First-principles data

Within r2SCAN, Ta3W3Re2C5N3 [Pmm2] is found to have a total magnetic moment per atom of 0.00 Bohr magnetons per atom. Fe3Ga2 [P4/mmm] was studied in r2SCAN, where its total magnetic moment per atom equals 0.00 Bohr magnetons per atom. SbF5 [C2/c] was studied in r2SCAN+rVV10, where its total magnetic moment per atom equals 0.00 Bohr magnetons per atom. Within r2SCAN+rVV10, KCa13Sb7 [P4/nmm] is found to have a total magnetic moment per atom of 0.00 Bohr magnetons per atom. Within r2SCAN, NdRuGe [P4/nmm] (remark: 4f moments left out) is found to have a total magnetic moment per atom of 0.00 Bohr magnetons per atom. copper difluoride [Pnnm] was studied in r2SCAN+rVV10, where its total magnetic moment per atom equals 0.33 Bohr magnetons per atom. Within r2SCAN+rVV10, Sr3PtBO2N [P4/nmm] is found to have a total magnetic moment per atom of 0.00 Bohr magnetons per atom. Within r2SCAN+rVV10, RhPdAuIn2 [Amm2] is found to have a total magnetic moment per atom of 0.00 Bohr magnetons per atom.